Computed values

amorphous gallium-zinc oxide (1:2 Ga:Zn), Zn atom (with a share of the trapped electrons; neighbours O at 1.98, 2.04 and 2.23 Å; nearest metal Zn at 2.34 Å; 4.12 Å from the defect) at interstitial H (charge -1; as a hydroxyl; nearest metals Zn at 2.2 Å, Zn at 2.4 Å, Zn at 2.4 Å, Zn at 2.4 Å and Zn at 2.7 Å)
functional: HSE06 ΔSCF on r2SCAN geometries
remark: not checked against measurements; a learned potential made the glass; metals trap two of the electrons, and in HSE06 such forms are almost never as stable as charge +1; includes a lasting rearrangement of the glass; without the cell's charged background, about 0.2 eV higher per unit of positive charge
XPS chemical shift ΔE_b of the Zn 2p level relative to its mean in the defect-free film: -0.60 eV